Calculated properties

| Formula | Space group | System | Functional | Result |
|---|---|---|---|---|
| C2 Mo1 Si1 | P6_3mc, #186 | (10-10) in-plane biaxial strain of +2% | PBEsol | calculated bandgap 0.00 eV |
| cubic perovskite PbSnO3 | Pm-3m, #221 | - | PET-OMAD-S (machine-learned potential) | Voigt–Reuss–Hill shear modulus 80.78 GPa; aggregate Young's modulus Y (VRH) 206.7 GPa; elastic stiffness c11 282.9 GPa; elastic stiffness c12 92.46 GPa; elastic stiffness c44 72.38 GPa; Poisson's ratio (Hill) 0.279 |